DFT results

Calculations on a C atom (in C11H10Co2O5; bonded to 2 C and 2 Co) of the adsorbed product of the step CCTBA → CO* + C11H10Co2O5* (CCTBA dissociates at its Co-C bond) on bare Ir(111) (coverage 0.98 per nm²) with RPBE ΔSCF on r²SCAN+rVV10 geometries (remark: not checked against measurements; the product may have lower forms) yield a core-level C 1s binding-energy shift (relative to C bonded to 2 C and 2 Co in gaseous CCTBA, after adding the adsorbate-free surface's work function) of -1.33 eV. With PBEsol ΔSCF on r²SCAN+rVV10 geometries, we obtain for a C atom (in C2H5Al; bonded to 2 H, C and Al) of reacted AlEt3 (split into C2H5Al (on Ga and N) and 2 × C2H5 (on Ga)) on pristine GaN(10-10) (surface coverage 1.01 nm⁻²) (remark: not checked against measurements; other products may be lower) a C 1s CLS (ref. C bonded to 2 H, C and Al in AlEt3 gas) of -0.11 eV. Calculations on a C atom (in CF; bonded to F, and to 3 Co of the surface) of reacted CF2 (split into CF (on Co) and F (on Co)) on pristine cobalt (0001) substrate (surface coverage 1.19 nm⁻²) with PBEsol ΔSCF on r²SCAN+rVV10 geometries (remark: not checked against measurements; other products may be lower) yield a work-function-corrected C 1s binding energy shift vs. C with 2 bonded F neighbours in CF2 vapour (Φ of the adsorbate-free surface added) of -7.86 eV. Calculations on a C atom (in C2H5Zn; bonded to 2 H, C and Zn) of the adsorbed product of the step S-H* + ZnEt2 → S-ZnEt* + C2H6 on Ge(100)-(2×1):H,SH with one of each on every dimer and all SH along the same edge of the row (surface coverage 0.78 nm⁻²) with PBEsol ΔSCF on r²SCAN+rVV10 geometries (remark: not checked against measurements; the product may have lower forms) yield a C 1s BE shift from C bonded to 2 H, C and Zn in gaseous ZnEt2 of -1.08 eV. Calculations on a C atom (bonded to 3 H and N; one of 9 alike) of intact adsorbed Ta(NMe2)5 on bare Mo(110) (coverage 0.89 per nm²) with RPBE ΔSCF on r²SCAN+rVV10 geometries (remark: not checked against measurements; partly dissociated, with a bond stretched by over 18%; at best metastable, as a reacted form is lower) yield a C 1s XPS chemical shift vs. C bonded to 3 H and N in gas-phase Ta[N(CH3)2]5 (adsorbate-free surface work function added) of -0.71 eV. Calculations on a C atom (in C6H6N; bonded to H and 2 C; one of 5 alike) of the adsorbed product of the step OH* + aniline → NHPh* + H2O on a-SiO2 with OH coverage of 4.1 nm⁻² (surface coverage 0.69 nm⁻²) with HSE06 ΔSCF on r²SCAN+rVV10 geometries (remark: not checked against measurements; one small patch, and a learned potential made the glass; the surface is metastable, as it has a lower form; the product may have lower forms) yield a core-level C 1s binding-energy shift (relative to C bonded to H and 2 C in gaseous aniline, C-C 1.39 to 1.40 Å) of 0.13 eV. Calculations on a C atom (in C5H5N; bonded to H and 2 C; one of 3 alike) of reacted pyridine (inserted into a surface Si-Si bond) on Si(100)-(2×1) with two F atoms per dimer, one at each end (surface coverage 0.85 nm⁻²) with HSE06 ΔSCF on r²SCAN+rVV10 geometries (remark: not checked against measurements; other products may be lower) yield a ΔBE(C 1s) relative to C bonded to H and 2 C in gas-phase pyridine, 3-atom average of -0.64 eV. With PBEsol ΔSCF on r²SCAN+rVV10 geometries, we obtain for a C atom (bonded to 2 O, and to N of the surface) of intact adsorbed CO2 on bare β-Si3N4(0001) (coverage 0.67 per nm²) (remark: not checked against measurements; the surface is metastable, as it has a lower form; less sure, as electrons probably drifted into a level that the hole pulls down) a C 1s XPS peak shift in binding energy, referenced to C with 2 bonded O neighbours in CO2 vapour of -1.99 eV.